DFT results

Within r²SCAN on r²SCAN+rVV10 geometries, a C atom (in C4H10AlO; bonded to 3 H and Al) of the adsorbed product of the step AlMe2(OiPr) → AlMe(OiPr)* + Me* on clean (110) surface of tungsten (adsorbed at a surface density of 0.88 × 10¹⁴ per cm²) (remark: the product may have lower forms) is found to have a ground-state q_Bader(C) of -0.79 e.